First-principles data

Q: What does DD-PBE0 on HSE06 geometries give for interstitial C (C<sub>i</sub>) in monoclinic Ga<sub>2</sub>O<sub>3</sub> (charge +3, spin 1/2, about Cs symmetry, nucleus: O with 1 C at 1.37 Å and 2 Ga at 1.97 to 2.15 Å, 1.37 Å from the atom with the most spin, mean of 2 alike) (remark: this charge is never the stable one)?
A: The isotropic ¹⁷O hyperfine coupling a is -29.7 MHz, the axial ¹⁷O hyperfine coupling b (A∥ = a + 2b) is -18.2 MHz and the net spin on the atom (in its Voronoi cell) is 0.096 electrons.

Task: estimate the DFT (r2SCAN) result for a native C interstitial neighboring a native C interstitial (C<sub>i</sub>–C<sub>i</sub>) in 4H-SiC (4H polytype, charge 0, Cs symmetry, local vibrational mode: the 5th highest of 7) (remark: may lie within the host's longitudinal optical band).
Answer: isotope shift of the harmonic wavenumber (¹³C in place of ¹²C at both of the defect's C) -4.7 cm-1

Task: estimate the r²SCAN+rVV10 result for one He atom in Ta<sub>2</sub>O<sub>5</sub> (amorphous) (site of lowest insertion energy in one supercell, nearest atom of the unperturbed glass 2.79 Å from its center, tightest contact He–O 2.80 Å) (remark: not checked against measurements; a learned potential made the glass).
Answer: solution energy (from the free gas, negative if bound) -0.03 eV and zero-point correction to the solution energy 0.02 eV

Q: What does transition-state theory on rev-vdW-DF2//r²SCAN+rVV10 give for the reaction [C2H3O2]* + Ru(EtCp)2 → EtCp* + [C2H3O2]Ru(EtCp) (Ru(EtCp)2 = bis(ethylcyclopentadienyl)ruthenium) at a full inhibitor layer of acetic acid (bound by AcOH + OH* → C2H3O2* + H2O; 3.4 per nm²), less one molecule per cell, on amorphous SiO<sub>2</sub> with 4.1 OH per 100 Å² of surface (10 Pa gas pressure, 1.45 nm² cell) (remark: not checked against measurements; from a constrained structure, not a true saddle; one patch of a glass that a learned potential made; the slab has a lower form; with estimated vibrations)?
A: The log10 of the rate constant of the reaction from the adsorbed state in s⁻¹ (250 °C) is -17.5.

Q: What does RPBE + transition-state theory with r²SCAN vibrations give for RhSi (space group Pnma) (Rh excess of 0.2 at.%) (remark: the same calculation in r2SCAN missed its lab check on diffusion in compounds; a lower path may exist)?
A: The Arrhenius activation energy at 300 °C of the net-transport (not tracer) diffusivity of Rh (along a) is 1.37 eV, the log10 of the net-transport (not tracer) diffusivity of Rh in cm²/s at 100 °C (along a) is -24.7, the log10 of the net-transport (not tracer) diffusivity of Rh in cm²/s at 300 °C (along a) is -18.2 and the log10 of the net-transport (not tracer) diffusivity of Rh in cm²/s at 400 °C (along a) is -16.5.

Task: estimate the transition-state theory on rev-vdW-DF2//r²SCAN+rVV10 result for the reaction SiF4(g) → SiF3* + F* (dissociative adsorption) at the two atoms of one dimer (bare Si and bare Si) on otherwise H-covered Si(001)-2×1 (2.36 nm² cell) (remark: r2SCAN+rVV10 missed its lab check on barriers).
Answer: log10 of the rate of crossing the barrier in s⁻¹ (from the gas at 1 Torr, per free site, 400 °C) 1.5, log10 of the rate of crossing the barrier in s⁻¹ (from the gas at 1 Torr, per free site, 600 °C) 1.7, log10 of the rate of crossing the barrier in s⁻¹ (from the gas at 1 Torr, per free site, 800 °C) 1.9, log10 of the rate of crossing the barrier in s⁻¹ (from the gas at 1 Torr, per free site, 1000 °C) 2.1, log10 of the rate constant of crossing the barrier in s⁻¹ (from the adsorbed state, 400 °C) 10.0 and log10 of the rate constant of crossing the barrier in s⁻¹ (from the adsorbed state, 600 °C) 10.4

Task: estimate the PBEsol at r²SCAN's lattice result for interstitial H neighboring Sn at the Zn position (H<sub>i</sub>–Sn<sub>Zn</sub>) in zincite (ZnO) (charge +1, Cs symmetry, local vibrational mode: the 3rd highest of 4, a bend or wag of H across its bond to O).
Answer: harmonic wavenumber 795 cm-1

Q: What does ωB97M-V//PBE0-D3(BJ) give for the gas-phase reaction TiF4(py) → TiF4 + pyridine (py: pyridine) (remark: not checked against measurements)?
A: The bond dissociation enthalpy at 298 K is 81.1 kJ/mol, the Gibbs energy of reaction at 298 K and 1 bar is 38 kJ/mol, the Gibbs energy of reaction at 500 K and 1 bar is 6 kJ/mol and the Gibbs energy of reaction at 700 K and 1 bar is -24 kJ/mol.